Calculated properties

Within HSE06, In3CuO (P4/mbm) is found to have a calculated band gap of 0.00 eV.

Within LDA, La2MoO2 (I4/mmm) is found to have a calculated band gap of 0.00 eV.